We ran DFT-r2SCAN on Au2Ag5Ca4 (space group P2/m) and found that its real part ε_1 of the complex permittivity for 633 nm light is -11 and its absorptive part ε_2 of the complex permittivity for 633 nm light is 11. We ran DFT-r2SCAN on Ni6Co2Cr (space group Fmmm) and found that its logarithmic volume derivative of the magnetic moment is 1.27 and its B is 198 GPa. When BaPd3Ga (space group Cm) is calculated with DFT-r2SCAN, the mean atomic volume is 20.6 Å³/atom. We ran DFT-r2SCAN on SnCoTm (space group Pnma) (remark: 4f moments left out) and found that its logarithmic volume derivative of the magnetic moment is 1.44 and its B is 79.1 GPa. We ran DFT-r2SCAN on SnRhNb6 (space group Pm-3) and found that its interband contribution to ε_2 at 0.5 eV is 113, its interband contribution to ε_2 at 0.75 eV is 58, its interband contribution to ε_2 at 1 eV is 57, its interband contribution to ε_2 at 1.25 eV is 62, its interband contribution to ε_2 at 1.5 eV is 57 and its interband contribution to ε_2 at 2 eV is 33. We ran DFT-r2SCAN on Al9Rh2Ca (space group P6/mmm) and found that its interband contribution to ε_2 at 0.5 eV is 12, its interband contribution to ε_2 at 0.75 eV is 20, its interband contribution to ε_2 at 1 eV is 18, its interband contribution to ε_2 at 1.25 eV is 16, its interband contribution to ε_2 at 1.5 eV is 25 and its interband contribution to ε_2 at 2 eV is 33. When LuCuIn (space group P-62m) is calculated with DFT-r2SCAN, the real part ε_1 of the complex permittivity for 633 nm light is -4.0 and the absorptive part ε_2 of the complex permittivity for 633 nm light is 17. When YNiGe (space group Imm2) is calculated with DFT-r2SCAN, the mean Y Bader volume is 14.9 Å3, the mean Ni Bader volume is 16.9 Å3 and the mean Ge Bader volume is 21.3 Å3. We ran DFT-r2SCAN on SnNi3S4 (space group C2) and found that its average Ni Bader charge is 0.58 e, its average Sn Bader charge is 1.41 e and its average S Bader charge is -0.79 e. When C12H18Cl4N2OZn (space group P-1) is calculated with r²SCAN+rVV10, the C 2p orbital occupancy per atom is 2.9, the C 2p-band center vs. VBM (occupied states) is -4.00 eV, the O 2p orbital occupancy per atom is 5.0, the O 2p-band center vs. VBM (occupied states) is -4.15 eV, the Cl 3p orbital occupancy per atom is 5.7 and the Cl 3p-band center vs. VBM (occupied states) is -1.40 eV. We ran r²SCAN+rVV10 shifted to the HSE06 gap on Bi2Ba3S7 (space group C2/m) and found that its computed absorption onset energy minus bandgap is 0.13 eV, its direct optical absorption onset E_onset at 10 μm⁻¹ is 3.18 eV, its α_direct at λ = 589 nm is 0.00 per μm and its theoretical maximum power conversion efficiency of a 0.5 μm thick solar cell from direct absorption is 10.7 %. When Ag4Cu2Ca3 (space group C2/m) is calculated with DFT-r2SCAN, the interband contribution to ε_2 at 3 eV is 4.8 and the interband contribution to ε_2 at 5 eV is 2.9. When Pt3HfLa2Ge4 (space group P-4m2) is calculated with DFT-r2SCAN, the perceptual lightness L* is 75, the redness (a*) is 1, the CIELAB b* is 1 and the CIELAB chroma is 2. When TcCoO4Br (space group P-1) is calculated with r²SCAN+U+rVV10, the Tc NQCC (absolute value) is 9.23 MHz, the frequency of the uppermost Tc NQR line is 1.50 MHz, the principal EFG component V_zz at the Br site is -15.4 ×10²¹ V/m², the bromine electric field gradient (EFG) asymmetry parameter is 0.64, the Br NQCC (absolute value) is 115 MHz and the frequency of the uppermost Br NQR line is 61.2 MHz. We ran DFT-r2SCAN on In3Lu5 (space group P6_3/mcm) and found that its unscreened Drude plasma frequency ħω_p is 2.02 eV, its unscreened plasma energy (minimum over polarisation directions) is 1.94 eV, its first (lowest) plasmon energy is 13.08 eV, its Q_LSP (−ε′/ε″) at 633 nm is 0.15, its solar absorptance of an opaque sample is 44 % and its T_lum (film thickness 10 nm) is 29 %. We ran DFT-r2SCAN on Ir2NpB2C (space group I4/mmm) and found that its interband contribution to ε_2 at 0.5 eV is 23, its interband contribution to ε_2 at 0.75 eV is 23, its interband contribution to ε_2 at 1 eV is 26, its interband contribution to ε_2 at 1.25 eV is 26, its interband contribution to ε_2 at 1.5 eV is 25 and its interband contribution to ε_2 at 2 eV is 18.